Computed values

formula & system & theory & remark & log10 of the equilibrium fractional coverage by the intact molecule at 250 °C, ignoring reactions \\
\hline
amorphous HfO$_{2}$ with 6.7 OH/nm² & (cyclopentadienyl)tris(dimethylamido)hafnium adsorbed on a full inhibitor layer of trimethoxy(propyl)silane (bound by Si(nPr)(OMe)3 + H* → SiC5H13O2* + CH4O; 2.5 per nm²), 1.19 nm² periodic slab, gas held at 10 Pa & transition-state theory on optB88-vdW//r2SCAN+rVV10 & not checked against measurements; one patch of a glass that a learned potential made; with estimated vibrations & -7.2 \\